Computed values

We ran r²SCAN+rVV10 on the band of the Ru-C stretch of CH bonded to two C and Ru (one mode per cell) at the reacting site after the step O-H* + RuCp2 → O-Ru(C5H5)* + CpH on α-cristobalite SiO2(101) with 4.9 single silanols per nm² (1.6 nm² cell) (remark: not checked against measurements; the product may have lower forms; less sure, as it couples to atoms that were held) and found that its out-of-plane IR intensity per cell is 0.0 km/mol.
When a parallel H-MoTe<sub>2</sub> homobilayer along the lateral displacement pathway from AbA BcB to AbA CaC (at -2% biaxial strain, sites lettered from the bottom, anions in capitals) is calculated with rev-vdW-DF2 (remark: the same calculation in r2SCAN+rVV10 missed its lab check; sensitive to the choice of valence shells), the width of a shear domain wall in the Frenkel–Kontorova model is 3.62 nm.
When the reaction CNH2* → NH2* + C* on N-terminated ε-TaN(10-11) is calculated with harmonic transition-state theory on RPBE//rev-vdW-DF2, the log10 of the forward rate constant in s⁻¹ at 200 °C is 1.2, the log10 of the forward rate constant in s⁻¹ at 300 °C is 3.4, the log10 of the forward rate constant in s⁻¹ at 400 °C is 4.9 and the lg(k<sub>rev</sub>/s⁻¹) at 300 °C, site-normalised, unit coverages is -2.4.
When gaseous RhBr4 (name: rhodium tetrabromide) is calculated with ωB97M-V//ωB97X-D3(BJ), the electronic energy of the quartet relative to the doublet is 0.47 eV.
We ran transition-state theory on r²SCAN+rVV10 on the reaction Ru(tmm)(CO)3 → Ru(tmm)(CO)2* + CO* (Ru(tmm)(CO)3 = tricarbonyl(trimethylenemethane)ruthenium) at a full inhibitor layer of C6H6 (bound by C6H6 → C6H6*; 2.5 per nm²), less one molecule per cell, on Ru(0001) (clean surface) (1.57 nm² cell, gas at 10 Pa) (remark: not checked against measurements; the product can fall back, so it assumes a further step that takes 1 s; with estimated vibrations) and found that its log10 of net reaction events per site per second at 150 °C, disregarding competing reactions is 3.9, its log10 of net reaction events per site per second at 250 °C, disregarding competing reactions is 3.3 and its log10 of net reaction events per site per second at 350 °C, disregarding competing reactions is 2.8.
We ran optB88-vdW//PBE0-D3(BJ) on the gas-phase reaction SiH3OH → SiH2O + H2 (remark: not checked against measurements) and found that its enthalpy of reaction at 298 K is 157.8 kJ mol⁻¹.
We ran harmonic transition-state theory on rev-vdW-DF2 on the reaction Ir(CH3NC(CH2)NCH3)(CO)2* → Ir(CO)2* + CH3NC(CH2)NCH3* on Si-terminated IrSi(011) (axes b < a < c) (remark: this method missed its lab check on barriers) and found that its log10 of the forward rate constant in s⁻¹ at 200 °C is 7.3, its log10 of the forward rate constant in s⁻¹ at 300 °C is 8.3, its log10 of the forward rate constant in s⁻¹ at 400 °C is 9.1 and its lg(k<sub>rev</sub>/s⁻¹) at 300 °C, site-normalised, unit coverages is 4.0.
When the recoil ejection of F from the surface of Si(111) with one chemisorbed fluorine atom on every atop site (kick along the outward normal to the F atom, which has 1 F-Si bond to the surface and is outermost, 1.15 nm² cell at 0 K) is calculated with HSE06 on r²SCAN geometries (remark: the same calculation in r2SCAN missed its lab check on differences between elements' cohesive energies), the rigid dissociation energy for loss of neutral F (no atoms relaxed) is 5.60 eV.
We ran HSE06 ΔSCF on r²SCAN+rVV10 geometries on an O atom (in C13H17HfO; bonded to C and Hf, and to Hf of the surface) of the adsorbed product of the step O-H* + Hf(MeCp)2Me(OMe) → O-Hf(MeCp)2(OMe)* + CH4 on hydroxylated monoclinic HfO<sub>2</sub>(-111) surface (2.3 terminal OH/nm², 2.3 bridging OH/nm²) (coverage 0.76 per nm²) (remark: not checked against measurements; the product may have lower forms) and found that its core-level O 1s binding-energy shift (relative to O bonded to C and Hf in gaseous Hf(MeCp)2Me(OMe)) is 0.52 eV.
When an O atom (neighbours Zn at 1.96 Å (which has 4 O), Zn at 1.99 Å (5 O), Zn at 2.07 Å (4 O), In at 2.18 Å (5 O)) in non-crystalline In–Ga–Zn oxide with [In]:[Ga]:[Zn] = 5:1:6 (defect-free, quenched sample 4, 1 eV broadening, energy scale calibrated to ZnO's measured peak) is calculated with r²SCAN with a full core hole (remark: such values missed their lab check; a learned potential made the glass), the oxygen K-edge XAS onset (0.25 Mb cross-section threshold) is 531.79 eV, the center of mass of the O K-edge XAS spectrum between 528 and 548 eV is 538.73 eV, the O K-edge XAS peak position (1st of 4 peaks) is 533.2 eV, the O K-edge photoabsorption peak location (no. 2 of 4) is 534.8 eV, the E<sub>peak</sub> (O K-edge absorption, peak 3 of 4) is 541.3 eV and the oxygen K-edge absorption peak energy (4th of 4 peaks) is 546.2 eV.
When an O atom (bonded to 2 Ga at 1.80 to 1.81 Å) in amorphous Ga2O3 (defect-free, quenched sample 2) is calculated with HSE06 on r²SCAN geometries (remark: such values missed their lab check; a learned potential made the glass), the ¹⁷O quadrupole coupling constant (C_Q) is -6.94 MHz.
We ran ωB97M-V/SMD//B3LYP-D4 with no outer waters on aqueous-phase [WF<sub>7</sub>]− (capped octahedral, singlet) and found that its W IAO atomic charge is 2.56 e and its ⟨q<sub>IAO</sub>⟩ of the F ligands is -0.51 e.
When the hydrogen–boron complex (H<sub>i</sub>–B<sub>Mg</sub>) in magnesium oxide (MgO) (charge +2, Cs symmetry) is calculated with r2SCAN meta-GGA, the H–O bond length at the defect is 0.975 Å, the d(H···O) from the defect H to the closest acceptor it faces is 2.305 Å, the average B–O bond length over 3 bonds to the defect B is 1.401 Å and the net μ<sub>spin</sub> is 0 μ_B.
We ran ωB97M-V//ωB97X-D3(BJ) on the O-transfer channel of the gas-phase MoOF<sub>4</sub> + CO reaction leading to MoF<sub>4</sub> + CO<sub>2</sub> (remark: this method missed its lab check on activation energies) and found that its activation enthalpy at 298 K relative to the separated reactants on the triplet surface is 301.7 kJ mol⁻¹.
When the gas-phase reaction AsMe3 + HF → AsMe2F + CH4 is calculated with CCSD(T)//PBE0-D3(BJ), the enthalpy of reaction at 298 K is -44.9 kJ mol⁻¹.
When the isolated neutral S–As diatomic system (lowest electronic state found, relative to the separate atoms) is calculated with scalar-relativistic r²SCAN (remark: not checked against measurements), the interatomic potential at 1.1 Å is 56.98 eV, the interatomic potential at 1.2 Å is 35.72 eV, the interatomic potential at 1.3 Å is 21.09 eV, the interatomic potential at 1.4 Å is 11.26 eV, the interatomic potential at 1.5 Å is 4.818 eV and the interatomic potential at 1.6 Å is 0.734 eV.
We ran DFT (PBEsol) on calcium substituting for silicon (CaSi) in 4H-SiC (4H polytype, quasi-cubic (k) Si site, charge -2) (remark: from a small supercell, whose images affect the defect strongly) and found that its d_Ca–C (3 nearest C) is 2.20 Å, its harmonic calcium–carbon stretch constant for the 3 closest carbon atoms is 10.0 eV/Å², its Ca–C distance (4th nearest C atom) is 2.24 Å and its bond-stretching force constant k between Ca and its 4th closest C atom is 8.6 eV/Å².
We ran ωB97X-D3(BJ) on the O-transfer channel of the gas-phase VOCl<sub>3</sub> + CO reaction leading to VCl<sub>3</sub> + CO<sub>2</sub> and found that its ΔS<sub>rxn</sub> at 298 K and 1 bar is 15.5 J/(mol K) and its ZPE correction to ΔH<sub>rxn</sub> is 5.1 kJ mol⁻¹.
We ran PBEsol ΔSCF on r²SCAN geometries on an O atom (bonded to 1 Al at 1.90 Å, 1 Ti at 1.92 Å and 1 Hf at 2.09 Å; bonded to the added Al; 1.5 Å into the amorphous HfO2 from the electrode's outer plane) at Al on N's site (0.7 Å outside the electrode's outer plane) in a stack of amorphous HfO<sub>2</sub> capacitor with TiN(001) electrodes and 5.2 excess O atoms per nm² (remark: atoms' shifts narrowly missed their lab check; one small model of the interface; the stack has a lower, rebuilt form; includes a wider rearrangement of the stack; atoms move off their sites) and found that its O 1s chemical shift relative to the same atom in the absence of the defect is 0.48 eV, its initial-state term of ΔE<sub>B</sub>(O 1s) relative to the same atom in the defect-free model is 0.24 eV and its O 1s chemical shift due to final-state effects, relative to the same atom in the defect-free system is 0.24 eV.
We ran B3LYP-D4/C-PCM on the aqueous cleavage of the Si-C bond of Si(OH)3-CH2OH (a cluster model of a low-k film, as made or after a plasma) by water (3 further explicit waters, in pure water, associative path) (remark: this method missed its lab check) and found that its Gibbs free energy increase at 25 °C between the two points that define the ωB97M-V barrier is 180.7 kJ mol⁻¹.
When the gas-phase ion-pair formation e⁻ + SnMe2(OH)2 → SnMe(OH)2⁺ + CH3⁻ + e⁻ is calculated with CCSD(T)//ωB97X-D3(BJ) (remark: not checked against measurements), the thermodynamic threshold (T = 0 K) is 10.11 eV.
We ran DFT (PBEsol) on the band of the bend of OH bonded to two Al (the highest in wavenumber of 4 such; one mode per cell) at the reacting site after the step O-H* + O-HfCl3* → (O)2HfCl2* + HCl (earlier: HfCl4 binds at O-H and loses Cl as HCl) on hydroxylated α-Al2O3(0001), with 15.3 bridging OH per nm² (1.4 nm² cell) (remark: such values missed their lab check in r2SCAN+rVV10; the product may have lower forms) and found that its harmonic wavenumber is 1042 cm^-1.
When an O vacancy holding one H (charge 0; as H on metal; the missing O was bonded to 2 In and 1 Ga; nearest metals Ga at 1.7 Å, In at 2.7 Å, Zn at 3.3 Å, Ga at 3.3 Å and In at 3.4 Å) in amorphous InGaZnO4 of low density (4.75 g/cm³) is calculated with HSE06 hybrid DFT (remark: not checked against measurements; a learned potential made the glass), the energy relative to the average of the two neighboring charge states (positive if this form is never stable) is -0.17 eV.
When the etch reaction YF3(s) + pyridine(g) → YF3(py)(g) (py = pyridine) of bulk solid YF<sub>3</sub> (Pnma) is calculated with RPBE//r²SCAN+rVV10 (remark: only r2SCAN+rVV10 has a lab check's verdict), the ΔE<sub>rxn</sub> per atom removed (overall reaction) is 1.45 eV.
When phosphorus substituting for silicon (PSi) in β-Si<sub>3</sub>N<sub>4</sub> (charge +1, atom: N with 1 P at 1.65 Å and 2 Si at 1.78 Å, 1.7 Å from the defect) is calculated with HSE06 ΔSCF on r²SCAN geometries (remark: such values missed their lab check), the N 1s binding energy shift with respect to the corresponding site in the pristine bulk is 1.44 eV and the ΔE<sub>B</sub>(N 1s) relative to the perfect-crystal N site average is 1.14 eV.
When a Ga atom (bonded to 4 O at 1.78 to 1.95 Å) in non-crystalline In–Ga–Zn oxide with [In]:[Ga]:[Zn] = 1:1:2 (defect-free, quenched sample 6) is calculated with r²SCAN with semicore states (remark: such values missed their lab check; a learned potential made the glass), the ⁷¹Ga QCC (C_Q) is 26.3 MHz.
We ran RPBE//r²SCAN+rVV10 on an inhibitor layer of acetic acid (bound by AcOH → C2H3O2* + ½ H2) on bare Pt(111) (1.67 nm² cell) (remark: r2SCAN+rVV10 missed its lab check on layers' densities and losses) and found that its differential reaction energy per molecule between coverages of 4.8 and 6 nm⁻² is 0.99 eV, its differential reaction energy per molecule between coverages of 6 and 6.6 nm⁻² is 1.38 eV, its differential reaction energy per molecule between coverages of 6.6 and 7.2 nm⁻² is 1.92 eV and its differential reaction energy per molecule between coverages of 7.2 and 7.8 nm⁻² is 3.67 eV.
We ran LAK on r²SCAN geometries on a Ga atom (with a share of the trapped electrons; neighbours O at 1.88, 1.94, 1.95 and 1.99 Å; nearest metal Ga at 2.81 Å; 2.07 Å from the defect) at an O vacancy holding one H (charge -1; as H on metal; the missing O was bonded to 1 In and 3 Ga; nearest metals Ga at 1.5 Å, Ga at 2.1 Å, Ga at 2.1 Å, In at 2.3 Å and In at 3.5 Å) in amorphous In-Ga mixed oxide with a molar In-to-Ga ratio of 1:5 (remark: such values missed their lab check; a learned potential made the glass; metals trap two of the electrons, and in HSE06 such forms are almost never as stable as charge +1) and found that its ⁷¹Ga QCC (C_Q) is 6.3 MHz and its electric field gradient asymmetry parameter is 0.83.
When 9R Li (r2SCAN structure) is calculated with DFT (PBEsol), the mean Fermi velocity v<sub>F</sub> is 8.30 ×10⁵ m/s.
We ran PBE0-D3(BJ) on r²SCAN+rVV10 geometries on the reaction Si-N + HF → Si-F + H-N of one molecule with one Si-N bond in Si<sub>2</sub>N<sub>2</sub>O (amorphous) (at one 1.75 Å bond picked for a low transition state, with the attacked Si bonded to 4 N, and the leaving N to 3 Si at angles of 115° and 154° to the bond) (remark: the same calculation in r2SCAN+rVV10 missed its lab check on reaction energies; a learned potential made the glass; the attacked bond doesn't fully break) and found that its reaction energy relative to the gas-phase molecule and the pristine glass (negative = exothermic) is -0.15 eV.
When (La, Mo) co-doped monoclinic ZrO<sub>2</sub> (P21/c) with 6.25% La and 3.12% Mo on the cation sites (stress-free, one quasi-random Zr29La2MoO64 cell) is calculated with r2SCAN meta-GGA (remark: not checked against measurements), the ε<sub>∞</sub> (mean) is 4.90.
We ran r2SCAN meta-GGA on GaAs (space group F-43m) doped with 6.9×10²⁰ cm⁻³ Be occupying 3.12% of the Ga sublattice (periodic array of neutral dopants, at the undoped r2SCAN lattice) and found that its mean linear strain ε<sub>lin</sub> if the fixed-cell constraint were released is -0.293 % and its relative change in lattice parameter per unit dopant concentration is -4.27 Å³.